DFT results

monoclinic In₂GeSiO₇ (space group Cm, no. 8) was studied in GGA-PBE (remark: without LO-TO splitting), where its maximum zone-center phonon frequency (no LO-TO splitting) equals 1041 cm⁻¹.